Simulation summary

Pb₃S₂Se in I4/mmm, no. 139 (+2.4% biaxial strain in the (001) plane, other dimensions held) was studied in DFT (PBE), where its ⟨d_NN⟩ equals 3.001 angstrom, its shortest Se–neighbor distance in the first coordination shell equals 3.104 angstrom and its longest Se bond length in the first coordination shell equals 3.114 angstrom.
Within HSE06@PBE, HfSnSe4 in P-3m1 is found to have a calculated energy band gap of 1.0 eV.
In₃GaS₄ in I4̄2m, no. 121 was studied in DFT (PBEsol), where its D_calc equals 4.846 g cm⁻³, its ⟨d_NN⟩ equals 2.541 angstrom, its lattice parameter along the a axis equals 7.673 angstrom, its lattice parameter c equals 6.315 angstrom and its average of the 2 shortest interatomic distances from the S site equals 2.395 angstrom.
OsSbSe in P2₁/c, no. 14 was studied in DFT (PBEsol) (remark: doubtful), where its harmonic mean of the directional hole effective masses equals 0.721 m0.
SnSi4 in Imma was studied in DFT (PBE), where its lattice parameter along the a axis equals 4.019 angstrom, its unit-cell edge length b equals 4.021 angstrom, its lattice parameter c equals 28.64 angstrom, its D_calc equals 3.316 g cm⁻³ and its ⟨d_NN⟩ equals 2.433 angstrom.
MgSbF5 in P21/c (+1.6% biaxial strain in the (010) plane) was studied in DFT-LDA, where its harmonic mean of the directional hole effective masses equals 4.021 m0, its E_strained − E_unstrained equals 1.519 meV/atom and its mean biaxial stress (tension positive) equals 1.178 GPa.
HfZrCrN3 in Imm2 (at 4 GPa) was studied in DFT (PBEsol) (remark: doubtful), where its lattice parameter along the a axis equals 3.016 angstrom, its unit-cell edge length b equals 3.527 angstrom, its lattice parameter c equals 11.85 angstrom, its D_calc equals 9.580 g cm⁻³, its ⟨d_NN⟩ equals 1.974 angstrom and its shortest Cr–neighbor distance in the first coordination shell equals 1.764 angstrom.
Within DFT (PBEsol), Sc2O3 in R-3c is found to have a formation enthalpy of -3.6 eV atom⁻¹. In the lab, Sc2O3 (Ia-3) shows a formation enthalpy of -1906.7 kJ/mol (298 K).
Within LDA (VWN), ZrSnP₂I₂ in Pm, no. 6 (remark: doubtful) is found to have an average DOS within approximately ±0.2 eV of the Fermi level of 0.358 states/eV per atom.
In₃GaN₄ in Cm, no. 8 (-2.4% biaxial strain in the (001) plane) was studied in DFT (PBE), where its E_strained − E_unstrained equals 12.11 meV/atom and its mean biaxial stress (tension positive) equals -5.536 GPa.
CuScTe₂ in R3̄m, no. 166 was studied in DFT (PBE), where its modulus of rigidity (Hill average) equals 16.60 GPa, its Hill-averaged Young's modulus equals 45.44 GPa, its polycrystalline Poisson's ratio ν (Hill average) equals 0.369, its isotropic aggregate V_P equals 3.624 km/s, its speed of sound (shear waves, polycrystal) equals 1.651 km/s and its Debye temperature Θ_D from the average sound velocity equals 190.0 K.
TiVCr₂C₂ in P4mm, no. 99 was studied in DFT (PBEsol), where its formation enthalpy equals -0.5 eV atom⁻¹.
Within DFT (PBEsol), InNiSb₂ in P4̄m2, no. 115 is found to have a lowest ω_opt(Γ) (< 0 if imaginary) of 51.60 1/cm.
Within DFT-LDA, CdZn4S5 in R3m (+1% uniaxial strain along [0001]) is found to have an average electron effective mass of 0.16 m0.
NbAs in I4₁md, no. 109 (+2% biaxial strain in the (110) plane, other dimensions held) was studied in DFT (PBEsol), where its E_strained − E_unstrained equals 17.05 meV/atom and its mean biaxial stress (tension positive) equals 7.883 GPa.
NaBiHf₂O₆ in Fm3̄m, no. 225 was studied in DFT (PBEsol), where its calculated energy band gap equals 1.0 eV.